Computed values

- monoclinic RbSnPO4 (space group P2_1/m): r2SCAN electron density of states mass 3.6 m_e, effective density of conduction states at 300 K 1.7e+20 per cm³, distance to the next conduction band 0.09 eV, hole mass 3.6 m_e, hole density of states mass 6.8 m_e, effective density of valence states at 300 K 4.5e+20 per cm³
- tetragonal RaAg2O4 (space group I4_1/a): r2SCAN electron density of states mass 28 m_e, effective density of conduction states at 300 K 3.7e+21 per cm³, distance to the next conduction band 0.00 eV, hole mass 5.5 m_e, hole density of states mass 12 m_e, effective density of valence states at 300 K 1.1e+21 per cm³
- monoclinic Ba3Th2ZrAs6 (space group C2/m): r2SCAN+rVV10 electron density of states mass 0.62 m_e, effective density of conduction states at 300 K 1.2e+19 per cm³, distance to the next conduction band 0.62 eV, hole mass 0.42 m_e, hole density of states mass 0.69 m_e, effective density of valence states at 300 K 1.4e+19 per cm³
- trigonal SrRuVO6 (space group P3): r2SCAN electron density of states mass 17 m_e, effective density of conduction states at 300 K 1.8e+21 per cm³, distance to the next conduction band of its spin 0.01 eV, hole mass 8.1 m_e, hole density of states mass 7.1 m_e, effective density of valence states at 300 K 4.8e+20 per cm³